Simulation summary

Crystal	Space group	System	Functional	Remark	Result
Ba2HfPbO6	P4/mmm	-	PBEsol	-	volume 15 Å3/atom
La₂TiVO₆	P4/mmm	-	MACE-MPA-0 (machine-learned potential)	-	volume 12 Å3/atom
Pt₂Pb₇Sn	Cm	-	PET-OMAD-S (machine-learned potential)	without LO-TO splitting	maximum zone-center phonon frequency (no LO-TO splitting) 130 1/cm
Mn₂PdAu	Fm3̄m	-	LDA (VWN)	not the ground state	calculated E_g 0.0 eV
Sn₆SiO₈	P6₃mc	under biaxial strain of -0.8% in the (0001) plane	SevenNet-l3i5 (machine-learned potential)	-	strain energy 0.533 meV/atom; average in-plane stress (tensile positive) -0.580 GPa
delafossite ScCuO₂	R3̄m	[112̄0]–[11̄00] shear strain: +2.25%	PBEsol	-	lowest zone-centre optic mode frequency (negative when imaginary) 131.7 1/cm; one-third of the trace of the high-frequency dielectric tensor 6.069; n_∞ (orientational average) 2.464
MoCrS₄	P6̄m2	-	rVV10	-	lattice constant a 3.154 Å; c 12.29 Å; density ρ 4.332 g cm⁻³; average nearest-neighbor distance 2.378 Å
MgZnSnO₄	Imma	-	mBJ	-	calculated E_g (direct) 3.174 eV